* bare Ge(100), with buckled dimers (p(2×2)), Sn atom (bonded to 4 N) of intact adsorbed Sn(NMe2)4, coverage 0.78 per nm²: HSE06 ΔSCF on r2SCAN+rVV10 geometries (remark: not checked against measurements; at best metastable, as a reacted form is lower; less sure, as electrons probably drifted into a level that the hole pulls down) Sn 3d5/2 binding energy shift with respect to the Sn atom bonded to 4 N in Sn(NMe2)4 vapour -0.39 eV